First-principles data

O2/Pd(111) system at 1/4 ML O precoverage
functional: the mean of r²SCAN and BEEF-vdW
dissociation barrier of O2: 0.75 eV
dissociative adsorption energy of O2: -0.914 eV
Φ before O2 adsorption: 5.92 eV